DFT results

Calculations on the gas-phase protolysis MoO2(acac)2 + (CH3)3CNH2 → MoO2((CH3)3CNH)(acac) + Hacac (Hacac: acetylacetone (enol), acac: acetylacetonate) with ωB97X-D3(BJ) yield a d(Mo–N) of the new bond in the first product of 1.93 Å, a Mo–N Mayer bond order in the first product (new bond) of 1.04, a partial atomic charge (Hirshfeld) on Mo in product 1 of 0.92 e, a d(H–O) of the new bond in the second product of 1.01 Å and a Mayer bond order between the newly bonded H and O atoms in the second product of 0.86.